Computed values

| formula | space group | case | functional | interstitial fluorine binding energy [eV] | relaxation volume of one F interstitial [Å3] | net cell magnetic moment change ΔM for one added F atom [Bohr magnetons] |
|---|---|---|---|---|---|---|
| Ti8GeSi7 | P-1 | interstitial F | r2SCAN | 0.75 | 10.5 | 0.00 |
| V2GaC | P63/mmc | interstitial F | r2SCAN | 1.48 | 9.6 | 0.00 |
| Zr3Ni6Al2 | Im-3m | interstitial F | r2SCAN | 4.55 | 2.1 | 0.00 |
| CrB-type yttrium monosilicide | Cmcm | F<sub>i</sub> | r2SCAN | 4.43 | 7.0 | 0.00 |